First-principles data

Within optB88-vdW//rev-vdW-DF2, SiCl3N(C(CH3)(NCH3))(CH3) adsorbed on Si-terminated IrSi(011) (axes b < a < c) (remark: the same calculation in rev-vdW-DF2 missed its lab check; a lower, chelated state may have been missed) is found to have a surface binding energy of the adsorbate, E<sub>b</sub> (negative if bound) of -1.51 eV and a formation energy referenced to gas-phase CH<sub>4</sub>, NH<sub>3</sub>, SiH<sub>4</sub>, HCl and H<sub>2</sub> of -0.20 eV.
Within r2SCAN on r2SCAN+rVV10 geometries, a C atom (bonded to 2 H and 2 C) of intact adsorbed EtCOOH on a-Al<sub>2</sub>O<sub>3</sub> functionalized with OH at 7.2 groups/nm² (0.90 nm⁻² coverage) (remark: one small patch, and a learned potential made the glass; the surface is metastable, as it has a lower form) is found to have a ground-state partial charge on C from Bader analysis of 0.06 e, a Bader charge on core-ionised C, counting the hole's positive charge of -1.07 e and a Bader electron gain ΔN of the adsorbate in response to core ionization (overestimates the transferred charge) of 0.08.
Within ωB97M-V//ωB97X-D3(BJ), anion dissociation (InO(OH)⁻ → In(OH)⁻ + O, gas phase) (remark: not checked against measurements) is found to have a dissociation energy (T = 0 K) of 3.81 eV.
Within PBEsol, off-center O on the Al site in titanium trialuminide (I4/mmm) (D0_22-ordered, aluminum site at Wyckoff 2b) (remark: not checked against measurements) is found to have an E<sub>f</sub> − E<sub>f</sub>,min for O sites, Al-rich limit bounded by zero native defect formation energy of 2.09 eV, an E<sub>f</sub> − E<sub>f</sub>,min for O sites, Ti-rich limit bounded by zero native defect formation energy of 1.12 eV and an E<sub>f</sub> − E<sub>f</sub>,min for O sites at mid-range chemical potentials of 1.43 eV.
Within PBEsol, the Si vacancy on the Hf/Si-terminated (001) surface of C49 HfSi<sub>2</sub> (bulk-truncated surface) (remark: not checked against measurements; this ideal face wouldn't be stable in equilibrium) is found to have an effective formation energy at 300 °C relative to the stoichiometric bulk crystal of 1.05 eV.
Within r2SCAN+rVV10//rev-vdW-DF2, the reaction RuCp2* → Ru(cyclo[CCHCHCHCH])(Cp)* + H* on Ru(0001) precovered with 1.9 (Cp) per nm² (1.59 nm² cell) (remark: the same calculation in rev-vdW-DF2 missed its lab check on clean surfaces' barriers; the top lies below the separated reactants or products) is found to have an intrinsic activation energy of the surface step, from the adsorbed reactant of -0.06 eV.
Tetrakis(dimethylamido)hafnium adsorbed on a full inhibitor layer of butylphosphonic acid (bound by BuPO3H2 → PC4H10O3* + H*; 3.8 per nm²) on clean TiSi<sub>2</sub>(001) with the C54 structure (cell footprint 1.57 nm²) was studied in rev-vdW-DF2//r2SCAN+rVV10 (remark: not checked against measurements; the slab has a lower form), where its energy of molecular adsorption, with negative values meaning bound equals -0.73 eV.
Within RPBE, Zn at the Rh(111)/β-Si<sub>3</sub>N<sub>4</sub>(0001) coincidence interface (one solute per 1.56 nm² of interface, lattice-matched at 25:3 surface cells with a 30° twist, mismatch strain of 2% and 2% taken up by Si<sub>3</sub>N<sub>4</sub>) (remark: the same calculation in r2SCAN missed its lab check; an idealized interface, with no sites tried inside the Si3N4) is found to have a Rice-Wang change in work of separation per solute atom, solute on the Rh fracture surface (negative if embrittling) of 0.02 eV.